DFT results

With revTPSS, we obtain for BeZnS2 in P63mc a harmonic mean of the directional hole effective masses of 0.552 m0. Calculations on TiTaC2 in I41/amd with PBEsol yield a resistivity ρ at 300 K of 14.9 μΩ cm.